Calculated properties

At the ωB97M-V//ωB97X-D3(BJ) level, the Ca + OH⁻ dissociation channel of gaseous Ca(OH)⁻ (remark: not checked against measurements) shows an energy of dissociation at 0 K of 3.03 eV. At the ωB97M-V//ωB97X-D3(BJ) level, the dissociation of gas-phase AlH2(AsH3)⁺ into AlH(AsH3)⁺ and H (remark: not checked against measurements) shows an energy of dissociation at 0 K of 3.46 eV.